Calculated properties

Within DFT-HSE06, interstitial Fe next to interstitial H in diamond cubic Si (Fd-3m) (charge 0, spin 3/2, about Cs symmetry, nucleus: Si with 4 Si at 2.34 to 2.42 Å and 1 Fe at 2.49 Å, 2.49 Å from the atom with the most spin) (remark: the isotropic part lacks core polarization) is found to have an isotropic part of the ²⁹Si hyperfine tensor of 4.61 MHz and an A_dip(²⁹Si) (A∥ = A_iso + 2A_dip) of 1.06 MHz.